First-principles data

PBE0 run on K2NiF4-type calcium orthosilicate finished: theoretical widest gap in the density of states around EF = 6.881 eV, theoretical HOMO-LUMO gap = 6.881 eV
GGA-PBEsol run on ZrPdNiSn (space group F-43m), neutral Sn vacancy, 32-atom cell, from the pure elements finished: formation energy = 2.52 eV
GGA-PBEsol run on NaBeP (space group P-6m2, no. 187) finished: second-order elastic constant C13 = 5.51 GPa, second-order elastic constant C33 = 73.93 GPa, second-order elastic constant C44 = 13.47 GPa, VRH Poisson's ratio = 0.233
r2SCAN+SOC run on Ta2MoZn (space group P4/mmm, no. 123), neutral antisite Zn on the Ta sublattice, 32-atom supercell, referenced to the pure elements (remark: doubtful: it includes the strain energy of another functional's geometry) finished: formation energy = 1.14 eV